{"compound": "Lu3Cu3SeS5", "space_group": "P31m", "method": "DSH", "calculated minimum vertical band gap [eV]": 3.478}
{"compound": "ordered Zr0.25Ti0.75O2", "space_group": "Pm, No. 6", "system": "+1.2% [010] uniaxial strain", "method": "DD-RSH-CAM", "calculated minimum vertical band gap [eV]": 5.229}
{"compound": "Au2CdS3SiTe", "space_group": "Cm, No. 8", "method": "CAM-B3LYP", "calculated minimum vertical band gap [eV]": 3.567}
{"compound": "Ag2MgO4Si", "space_group": "I-4, No. 82", "system": "at 8 gigapascals", "method": "HSE06", "calculated minimum vertical band gap [eV]": 2.843}
{"compound": "Ag2AlS4Tl", "space_group": "I-4, No. 82", "method": "r2SCAN", "calculated minimum vertical band gap [eV]": 0.874}
{"compound": "ordered Ga0.25Al0.75Sb", "space_group": "P-43m, No. 215", "method": "LDA", "calculated minimum vertical band gap [eV]": 0.696}
{"compound": "AgAlGeS4", "space_group": "I-4", "system": "-1% uniaxial strain along [001]", "method": "HSE06", "calculated minimum vertical band gap [eV]": 3.459, "hole effective mass (harmonic mean over directions) [m_0]": 1.202, "median energy of optical excitations [eV]": 6.911}
{"compound": "trigonal potassium germanium fluoride", "system": "(0001) biaxial strain, ε = +1.2%", "method": "HSE06@PBE", "calculated minimum vertical band gap [eV]": 8.397}